Relaxed structures from a DFT study of the reaction SiH2Cl2* → SiHCl2* + H* on Ni-terminated δ-Ni2Si(100) (axes b < a < c) precovered with 5.7 CO per nm²

They can include metastable forms and reference structures, such as a clean host or a free molecule. Learned potentials proposed many of the starting structures, and made any amorphous part.

A slab (C6Ni48O6Si24), relaxed in rev-vdW-DF2 with the first 32 atoms held:
84
Lattice="10.2355 0 0 -0.551 10.2207 0 0 0 22.5" pbc="T T F"
Ni 0.311 1.679 6
Ni 7.85 4.234 6
Ni 5.154 6.789 6
Ni 2.457 9.344 6
Ni 4.737 0.949 6.646
Ni 2.041 3.504 6.646
Ni 9.58 6.059 6.646
Ni 6.883 8.614 6.646
Si 9.008 0.055 6.872
Si 6.311 2.61 6.872
Si 3.615 5.165 6.872
Si 0.918 7.72 6.872
Si 2.542 1.332 7.232
Si -0.155 3.887 7.232
Si 7.384 6.443 7.232
Si 4.687 8.998 7.232
Ni 8.507 2.226 7.459
Ni 5.81 4.782 7.459
Ni 3.114 7.337 7.459
Ni 0.417 9.892 7.459
Ni 6.777 0.401 8.104
Ni 4.081 2.956 8.104
Ni 1.384 5.511 8.104
Ni 8.923 8.067 8.104
Ni 0.762 2.154 8.508
Ni 8.3 4.709 8.508
Ni 5.604 7.264 8.508
Ni 2.907 9.819 8.508
Ni 9.268 0.329 9.154
Ni 6.571 2.884 9.154
Ni 3.874 5.439 9.154
Ni 1.178 7.994 9.154
Si 5.003 1.232 9.3
Si 2.301 3.789 9.321
Si 9.85 6.335 9.321
Si 7.152 8.895 9.3
Si 8.739 2.472 9.745
Si 6.062 5.036 9.734
Si 0.657 10.157 9.734
Si 3.345 7.581 9.795
Ni 2.793 1.603 9.895
Ni 0.068 4.122 9.907
Ni 7.641 6.708 9.894
Ni 4.934 9.258 9.892
Ni 1.788 5.938 10.515
Ni 7.248 0.898 10.664
Ni 4.545 3.493 10.678
Ni 9.434 8.56 10.678
Ni 0.237 1.61 11.081
Ni 7.785 4.156 11.081
Ni 5.173 6.711 11.081
Ni 2.378 9.359 11.081
Ni 4.686 0.896 11.496
Ni 1.977 3.438 11.53
Ni 9.517 5.992 11.53
Ni 6.833 8.56 11.496
Si 6.208 2.509 12.141
Si 8.362 10.167 12.141
Si 2.47 1.277 12.163
Si -0.206 3.833 12.209
Si 3.515 5.063 12.211
Si 7.333 6.368 12.163
Ni 3.052 7.272 12.219
Si 0.821 7.615 12.211
Si 4.618 8.924 12.172
Ni 8.46 2.176 12.596
Ni 5.785 4.735 12.633
Ni 0.372 9.864 12.634
Ni 1.313 5.436 12.859
Ni 6.663 0.28 12.985
Ni 3.973 2.833 13.002
Ni 8.806 7.952 13.002
C 8.639 2.366 14.346
C 6.011 4.921 14.379
C 0.545 10.099 14.38
C 6.44 0.042 14.726
C 3.84 2.535 14.743
C 8.517 7.801 14.743
O 1.187 0.033 15.517
O 8.748 2.482 15.486
O 6.161 5.021 15.515
O 3.752 2.322 15.869
O 8.31 7.699 15.869
O 5.732 10.094 15.852
